Calculated properties

Formula & Space group & Method & Electrons per atom (filled shells, Sc 3d) & Band centre from the Fermi level (filled shells, Sc 3d) [eV] & Electrons per atom (filled shells, C 2p) & Band centre from the Fermi level (filled shells, C 2p) [eV] & Electrons per atom (filled shells, O 2p) & Band centre from the Fermi level (filled shells, O 2p) [eV] \\
\hline
rhombohedral C$_3$NO$_4$Sc$_8$ & R$\bar{3}$m, no. 166 & DFT-r2SCAN & 1.6 & -3.68 & 3.5 & -2.42 & 5.0 & -5.94 \\